Computed values

According to PET-OMat-S (machine-learned potential), Ni13 Pd2 in P-1 has a bulk elastic modulus of 198 GPa.

At the SevenNet-l3i5+D3(BJ) (machine-learned potential) level, KAlTe2 in C2/c shows a bulk elastic modulus of 19 GPa.

According to PET-OMat-S (machine-learned potential), Ni2AuCuIn8 in P422 has a bulk elastic modulus of 68 GPa.

According to GGA-PBEsol, Al1 Ti2 in Cmcm has a bulk elastic modulus of 120 GPa.

According to MEAM (force field), face-centered cubic Pt has a bulk elastic modulus of 289 GPa. Measurements on it find a bulk modulus of 278.3 GPa (298 K, isothermal).

At the MACE-MPA-0 (machine-learned potential) level, Fe7Pb in I4/mmm shows a bulk elastic modulus of 152 GPa.

At the GGA-PBEsol level, In1 S1 Sc2 in R-3m shows a bulk elastic modulus of 82 GPa.

At the BEEF-vdW level, Ti2SiBiTe2 in P-4m2 shows a bulk elastic modulus of 76 GPa.

At the PET-MAD-S 1.6 (machine-learned potential) level, wurtzite HgTe in P63mc shows a bulk elastic modulus of 39 GPa. Experimentally, HgTe (cubic ZnS type, F-43m) has a bulk modulus of 44 GPa (mean cation polyhedral modulus, equals crystal's by symmetry).

At the PET-OMat-S (machine-learned potential) level, Mg3NbIr4 in I41/amd shows a bulk elastic modulus of 167 GPa.

At the MACE-MPA-0 (machine-learned potential) level, rhombohedral DyOF shows a bulk elastic modulus of 147 GPa.

At the GGA-PBEsol level, Co1 Si2 Ta5 in P-4m2 (constrained to the V5CoSi2 lattice) shows a bulk elastic modulus of 525 GPa.

According to GGA-PBEsol, Pd5 Ti3 in P4/mmm has a bulk elastic modulus of 183 GPa.

At the r²SCAN level, N1 Ta1 Ti1 in P4/nmm shows a bulk elastic modulus of 223 GPa.

According to r²SCAN, C2 Fe1 Lu1 in P4/nmm has a bulk elastic modulus of 150 GPa.

At the PET-MAD-S 1.6 (machine-learned potential) level, Ag2 Cu1 S2 Se2 Si1 in C2 shows a bulk elastic modulus of 60 GPa.

At the GGA-PBEsol level, Ag2 Au6 Mn1 in C2/m shows a bulk elastic modulus of 154 GPa.

At the BEEF-vdW level, Co7Cu in Fm-3m shows a bulk elastic modulus of 179 GPa.

According to MACE-MPA-0+D3(BJ) (machine-learned potential), Sb2 Te3 in P2_1/m (remark: doubtful: it relaxed to a cell whose proportions differ from the given one's by over 8%) has a bulk elastic modulus of 23 GPa. In experiments on Sb2 Te3 (R-3m), the bulk modulus is 44.8 GPa (single crystal).

At the r²SCAN level, Co5 Mo1 Ta1 W1 in Cm shows a bulk elastic modulus of 276 GPa.

According to r²SCAN, C2 Y1 in C2/m has a bulk elastic modulus of 121 GPa.

At the DFT-LDA level, ordered PbS0.25Se0.5Te0.25 in P4/mmm shows a bulk elastic modulus of 58 GPa.

According to PET-MAD-S 1.6 (machine-learned potential), Cd1 F4 H2 in Fddd has a bulk elastic modulus of 71 GPa.

According to PET-MAD-S 1.6 (machine-learned potential), Pb6Mg4Se4TeS5 in Pm has a bulk elastic modulus of 50 GPa.